Computed values

Calculations on Ba2CuZrSe5 in Cmc21 with r2SCAN+rVV10 yield a density of states at the Fermi energy of 0.42 per eV per atom.